{"compound": "Lu2HgSe2S2", "space_group": "No. 166", "method": "hybrid DFT (HSE06)", "calculated band gap E_g [eV]": 2.09}
{"compound": "ordered inverse spinel zinc orthotitanate", "method": "hybrid DFT (HSE06)", "calculated band gap E_g [eV]": 4.16, "lab value": "Zn2TiO4 (cubic inverse spinel, Fd-3m): optical gap 3.56 eV (direct Tauc plot, phase assigned within multiphase powder, diffuse reflectance Tauc plot)"}
{"compound": "Rb2Sn2O3 (rubidium tin oxide)", "space_group": "No. 166", "method": "hybrid DFT (HSE06)", "calculated band gap E_g [eV]": 1.64}
{"compound": "BaZn3(NH2)3ClF4", "space_group": "P1", "method": "DFT (r2SCAN)", "calculated band gap E_g [eV]": 3.51}